DFT results

[PBEsol] TiV3O8 in P2/m: magnetization M = 0.2 Bohr magnetons per atom
[PBEsol] L10 PdNi(110) surface, 3.8-Å-thick slab: magnetization M = 0.6 Bohr magnetons per atom
[PBE] fcc Ni(311) surface, 9.5-Å-thick slab: magnetization M = 0.7 Bohr magnetons per atom
[PBEsol] TiAl3-type VPd3: magnetization M = 0.1 Bohr magnetons per atom